PBEsol ΔSCF on r2SCAN+rVV10 geometries gives a surface Hf atom (bonded to 5 O, and to F of the adsorbate; 0.8 Å below the adsorbate-free surface's top heavy atom) beside intact adsorbed XeF2 on pristine monoclinic HfO2(001) (at a coverage of 0.95/nm²) (remark: its lab check passed, but had no case like this; the surface is metastable, as it has a lower form; its calibration, in a metal, may not carry over; at best metastable, as a reacted form is lower; less sure for a transition metal in a compound) a binding energy Eb of the hafnium 4f7/2 level with respect to the vacuum level of the surface without adsorbates (calibrated to one measured line) of 21.93 eV. PBEsol ΔSCF on r2SCAN+rVV10 geometries gives a Hf atom (in a molecule with no bond to the surface; bonded to 4 O) of intact adsorbed Hf(OMe)4 on TMS-functionalized α-cristobalite SiO2(101) with 2.4 O-TMS and 2.4 OH per nm² (at a coverage of 0.61/nm²) (remark: its lab check passed, but had no case like this; one of several forms of this termination; its calibration, in a metal, may not carry over; less sure for a transition metal in a compound) a binding energy Eb of the hafnium 4f7/2 level with respect to the vacuum level of the surface without adsorbates (calibrated to one measured line) of 20.80 eV.